Computed values

DFT (r2SCAN) run on Sr2IrO4 in I4/mmm finished: EFG Vzz (Sr) = -3.44 ×10²¹ V/m², electric field gradient asymmetry η at the strontium nucleus = 0.00, magnitude of CQ(Sr) = 25.4 MHz, highest NQR transition frequency for Sr = 4.23 MHz
DFT (r2SCAN) run on Sr2YIn3 in Cmmm, orthorhombic finished: EFG Vzz (Y) = -2.06 ×10²¹ V/m², electric field gradient asymmetry η at the yttrium nucleus = 0.97
DFT (r2SCAN) run on Y6Ag5Ga in Cmmm, orthorhombic finished: EFG Vzz (Ga) = -1.15 ×10²¹ V/m², electric field gradient asymmetry η at the gallium nucleus = 0.46, magnitude of CQ(Ga) = 4.75 MHz, highest NQR transition frequency for Ga = 2.46 MHz
r2SCAN+rVV10 run on elpasolite Cs2NaLaCl6 in Fm-3m, cubic finished: EFG Vzz (Cs) = 0.00 ×10²¹ V/m², EFG Vzz (Na) = 0.00 ×10²¹ V/m², EFG Vzz (La) = 0.00 ×10²¹ V/m², EFG Vzz (Cl) = 1.27 ×10²¹ V/m², electric field gradient asymmetry η at the chlorine nucleus = 0.00, magnitude of CQ(Cl) = 2.52 MHz
DFT (r2SCAN) run on ZrTi3N4 in Pm-3m finished: EFG Vzz (Zr) = 0.00 ×10²¹ V/m², EFG Vzz (Ti) = 0.43 ×10²¹ V/m², electric field gradient asymmetry η at the titanium nucleus = 0.00, magnitude of CQ(Ti) = 2.57 MHz, highest NQR transition frequency for Ti = 0.550 MHz
DFT (r2SCAN) run on ErTaO4 in P2/c, monoclinic finished: EFG Vzz (Ta) = -30.4 ×10²¹ V/m², electric field gradient asymmetry η at the tantalum nucleus = 0.20, magnitude of CQ(Ta) = 2332 MHz, highest NQR transition frequency for Ta = 498 MHz
DFT (r2SCAN) run on MgNi3Al9 in C2/m, monoclinic finished: EFG Vzz (Mg) = -0.24 ×10²¹ V/m², electric field gradient asymmetry η at the magnesium nucleus = 0.73, magnitude of CQ(Mg) = 1.15 MHz, highest NQR transition frequency for Mg = 0.317 MHz
r2SCAN+rVV10 run on CsAgGa2Br8 in P-3, trigonal finished: EFG Vzz (Cs) = 0.82 ×10²¹ V/m², electric field gradient asymmetry η at the cesium nucleus = 0.00, magnitude of CQ(Cs) = 0.068 MHz, highest NQR transition frequency for Cs = 0.015 MHz, EFG Vzz (Ag) = -0.78 ×10²¹ V/m², electric field gradient asymmetry η at the silver nucleus = 0.00